First-principles data

* Na6WN4 (P42/nmc): r2SCAN density 3.95 g/cm³, energy above competing phases 19 meV/atom, cohesive energy 3.48 eV/atom
* RbAg₂Te₂ (P2₁/m): r2SCAN+rVV10 energy of formation -0.5 eV/atom
* V₄AuC₃ (P6₃/mmc): r2SCAN energy of formation -0.5 eV/atom
* CrFe₂ (P3̄m1), (112̄1) face: r2SCAN surface energy 2.5 J/m2
* Bi₂Ni₂Co₆Sn₁₁Te₁₁ (P1̄): r2SCAN density 7.67 g/cm³, energy above competing phases 33 meV/atom, cohesive energy 3.40 eV/atom, states at Fermi level 0.20 per eV per atom
* LaTeF (P6₃/mmc), (101̄0) face: r2SCAN+rVV10 ionization energy 4.7 eV
* Ca₃GeSe₃S (R3m): r2SCAN+rVV10 energy of formation -1.8 eV/atom
* Ti3Ir2O10 (Cmmm): r2SCAN (remark: the magnetic order is undecided) largest atomic moment 0.37 μB, magnetisation 0.01 T, size of the spin polarisation at Fermi level 2 %, lead of parallel spins over the best other order -1 meV per magnetic atom
* Bi2Sc2In2S9 (P21/m): the study of doping limits (r2SCAN+rVV10, against HSE06's band edges) n-type doping limit below the conduction-band bottom 0.57 eV
* Ti₂TaRe₂Au₂ (I4/mmm): r2SCAN net moment 0.0 μB/atom
* Mg₅Cd₂₄SiSe₃₀ (C2): HSEsol calculated band gap with spin-orbit coupling 0.73 eV, density 5.23 g/cm³, energy above competing phases 42 meV/atom
* ZnUO4 (R-3m): PBEsol shear modulus 46 GPa, Young's modulus 126 GPa